- an O vacancy in amorphous In-Ga oxide (In:Ga = 2:1), 180-atom sample no. 2: HSE06 (relaxed in HSE06) + transition-state theory with r2SCAN prefactors (remark: a learned potential made the glass; not checked against measurements; the highest saddle's energy is only estimated) log10 of the defect's diffusivity in cm²/s (charge +2, at 100 °C) -18.3, log10 of the defect's diffusivity in cm²/s (charge +2, at 200 °C) -14.6, log10 of the defect's diffusivity in cm²/s (charge +2, at 300 °C) -12.1, log10 of the defect's diffusivity in cm²/s (charge +2, at 400 °C) -10.4